Calculated properties

With optB88-vdW//rev-vdW-DF2, we obtain for NH₃ on O-precovered Ru(0001) (5.9 O/nm²) (cell cross-section 1.02 nm^2) (remark: the same calculation in rev-vdW-DF2 missed its lab check on clean surfaces) an adsorption energy (negative if bound) of -1.56 eV and a change in adsorption energy from the clean surface (positive if weaker) of -0.39 eV.

Calculations on adsorbed CF₂ on amorphous SiO₂ at an OH coverage of 4.1 groups per nm² (non-dissociative adsorption, θ = 0.69 nm⁻²) with ωB97M-V//r2SCAN+rVV10 (remark: the same calculation in r2SCAN+rVV10 missed its lab check; one small patch, and a learned potential made the glass; the surface is metastable, as it has a lower form; at best metastable, as a reacted form is lower in r2SCAN+rVV10) yield an adsorption energy (negative if bound) of -0.48 eV.

Calculations on H2 adsorbed on bare β-Ga2O3(010) (coverage 0.73 per nm², intact) with r2SCAN+rVV10 (remark: the surface is metastable, as it has a lower form; at best metastable, as a reacted form is lower in r2SCAN+rVV10) yield an adsorption energy (negative if bound) of -0.26 eV.

With r2SCAN+rVV10, we obtain for Hf(NEt2)4 adsorbed on β-Si3N4(0001) with 6.0 NH2 and 6.0 NH per nm² (non-dissociative adsorption, θ = 0.67 nm⁻²) (remark: not checked against measurements) an adsorption energy (negative if bound) of -1.01 eV.

With rev-vdW-DF2, we obtain for cyclo[CH2CH2CH2CH2CH2CH2] adsorbed on Al-terminated RuAl(100) (remark: this method missed its lab check) an adsorption energy (negative if bound) of -0.43 eV and a formation energy (against CH4(g) and H2(g)) of 3.39 eV.

With rev-vdW-DF2, we obtain for SiF₃CH₃ on the (111) surface of iridium (remark: this method missed its lab check) an adsorption energy (negative if bound) of -0.29 eV and a formation energy (against CH4(g), SiH4(g), HF(g) and H2(g)) of -4.16 eV.

Calculations on hexafluorobutadiene adsorbed on bare rutile SnO2(110) (non-dissociative adsorption, θ = 0.78 nm⁻²) with rev-vdW-DF2//r2SCAN+rVV10 (remark: not checked against measurements; electrons probably enter the slab's conduction band, so it's sensitive to the cell and method; a lower structure may have been missed; depends on the slab's thickness) yield an adsorption energy (negative if bound) of -2.95 eV.

With r2SCAN+rVV10//rev-vdW-DF2, we obtain for SiHI₃ on the (111) surface of copper (remark: the same calculation in rev-vdW-DF2 missed its lab check; some starts fell apart, so it may be short-lived) an adsorption energy (negative if bound) of -1.15 eV and a formation energy (against HI(g), SiH4(g) and H2(g)) of -3.25 eV.

Calculations on atomic S adsorbed on hydroxylated monoclinic ZrO2(-111), with 4.5 bridging OH per nm² (coverage 0.75 per nm²) with HSE06-D3//r2SCAN+rVV10 (remark: not checked against measurements) yield an adsorption energy (negative if bound) of -2.53 eV.

Calculations on HCl(ads) on CoSi₂(110) with Co/Si termination with RPBE//rev-vdW-DF2 (remark: the same calculation in rev-vdW-DF2 missed its lab check) yield an adsorption energy (negative if bound) of 0.08 eV.

Calculations on SiO adsorbed on Al/Co-terminated CoAl(110) with r2SCAN+rVV10//rev-vdW-DF2 (remark: the same calculation in rev-vdW-DF2 missed its lab check; the slab's lower magnetic state isn't used) yield an adsorption energy (negative if bound) of -3.23 eV and a formation energy (against H2O(g), SiH4(g) and H2(g)) of -1.47 eV.

With HSE06-D3//r2SCAN+rVV10, we obtain for atomic O adsorbed on fluorinated α-Al2O3(0001), with 15.3 bridging F per nm² (coverage 0.73 per nm²) (remark: not checked against measurements; at best metastable, as a reacted form is lower in r2SCAN+rVV10) an adsorption energy (negative if bound) of -0.07 eV and an adsorption energy (against half a free O2 molecule) of 2.65 eV.

With HSE06-D3//r2SCAN+rVV10, we obtain for (3-aminopropyl)triethoxysilane adsorbed on Si(100)-(2×1), with one H on each dimer atom (coverage 0.42 per nm², intact) (remark: not checked against measurements) an adsorption energy (negative if bound) of -0.71 eV.

With rev-vdW-DF2, we obtain for N₂ on clean TiN(100) (non-dissociative adsorption, θ = 0.86 nm⁻²) (remark: the same calculation in r2SCAN+rVV10 missed its lab check; the program warned about an electronic state) an adsorption energy (negative if bound) of -0.47 eV.

Calculations on SiCl₃F adspecies on the Si termination of C54 TiSi₂(111) with r2SCAN+rVV10//rev-vdW-DF2 (remark: the same calculation in rev-vdW-DF2 missed its lab check) yield an adsorption energy (negative if bound) of -0.37 eV and a formation energy (against HF(g), SiH4(g), HCl(g) and H2(g)) of -4.24 eV.

With RPA+rSE@PBEsol//r2SCAN+rVV10, we obtain for AlMe2Cl adsorbed on Si0.5Ge0.5(100), with OH on each dimer's Si and H on its Ge, on alternate sides of the row (non-dissociative adsorption, θ = 0.82 nm⁻²) (remark: not checked against measurements; one random arrangement of the alloy; counts from the monomer, though the vapour can be largely dimers) an adsorption energy (negative if bound) of -1.58 eV.